DFT results

[HSE06 hybrid DFT] (31-2)-oriented Ge5SeTe4 surface [C2/m], top layer Ge5SeTe4, then Ge5SeTe4, from the bulk band edges: electron affinity = 3.8 eV
[HSE06 hybrid DFT] (10-11)-oriented AlO6Sc3 surface [R-3], top layer half a layer of Sc, then O and O, from the bulk band edges: electron affinity = 0.4 eV
[HSE06 hybrid DFT] calcium magnesium nitride (CaMg2N2) [P-3m1], (10-12)-oriented surface, top layer half a layer of Ca, then Mg, from the bulk band edges: electron affinity = -0.3 eV
[r2SCAN meta-GGA] (10-10)-oriented AlCoLa3S7 surface [P63], top layer S, then LaS, from the bulk band edges: electron affinity = 4.6 eV
[r2SCAN+rVV10] (01-18)-oriented AsCdInS surface [R3m], top layer AsCdInS, then AsCdInS, from the bulk band edges: electron affinity = 4.9 eV
[HSE06 hybrid DFT] (01-1)-oriented Cs2N4NiO12 surface [P-1], top layer O, then O and 2 Cs, from the bulk band edges: electron affinity = 2.0 eV
[HSE06 hybrid DFT] (011)-oriented FLa3N4Si surface [Pnma], top layer F, then La, from the bulk band edges: electron affinity = 0.1 eV
[r2SCAN+U] (11-20)-oriented CrGa2O6V surface [R3], top layer O, then 2 O, from the bulk band edges: electron affinity = 4.4 eV
[r2SCAN meta-GGA] (01-12)-oriented ilmenite-type magnesium metastannate surface [R-3], top layer 2 O, then MgSn, from the bulk band edges: electron affinity = 3.4 eV
[HSE06 hybrid DFT] (20-1)-oriented Ni2PtS6 surface [C2/m], top layer 3 S, then Ni2Pt, from the bulk band edges: electron affinity = 5.3 eV
[r2SCAN meta-GGA] (010)-oriented AsPSiZn surface [Cc], top layer ZnAs, then SiP, from the bulk band edges: electron affinity = 4.0 eV
[HSE06 hybrid DFT] (010)-oriented AlBO4Sr surface [Pccn], top layer O, then Sr, O and B, from the bulk band edges: electron affinity = 0.9 eV